First-principles data

When Ag2Cu3NiSn2 (space group Pm) is calculated with PBE, the shortest distance from Cu to its first shell of neighbours is 2.589 Å and the longest distance from Cu to its first shell of neighbours is 3.280 Å.
We ran PBE on Ir2PtCuAl4 (space group Pm) and found that its shortest distance from Cu to its first shell of neighbours is 2.642 Å and its longest distance from Cu to its first shell of neighbours is 2.897 Å.
When IrCu2 (space group P-3m1) (-4.5% (0001) biaxial strain) is calculated with PBE (remark: doubtful), the shortest distance from Cu to its first shell of neighbours is 2.544 Å.
We ran PBE on CoAu2Cu3 (space group P2/m) and found that its shortest distance from Cu to its first shell of neighbours is 2.573 Å and its longest distance from Cu to its first shell of neighbours is 2.757 Å.
We ran PBEsol on Cu2NiSn (space group Pm) and found that its shortest distance from Cu to its first shell of neighbours is 2.539 Å and its longest distance from Cu to its first shell of neighbours is 2.853 Å.
When Cu2ScAlO4 (space group C2/m) is calculated with r2SCAN, the shortest distance from Cu to its first shell of neighbours is 1.844 Å and the longest distance from Cu to its first shell of neighbours is 1.847 Å.